Compound & Case & Theory & Remark & ¹⁷O quadrupolar coupling constant C_Q [MHz] & Quadrupolar asymmetry parameter η$_Q$ \\
\hline
non-crystalline InGaZnO$_4$ formed by cooling at 3 kelvin per picosecond & O atom (bonded to 1 In and 3 Zn; 3.05 Å from the defect) at an O vacancy (charge +2; the missing O was bonded to 1 In and 2 Ga; nearest metals Ga at 2.4 Å, Zn at 2.7 Å, Ga at 2.7 Å, In at 2.8 Å and Zn at 2.8 Å) & r²SCAN & such values missed their lab check; a learned potential made the glass; the sign means little, as η is near 1 & -3.36 & 0.95 \\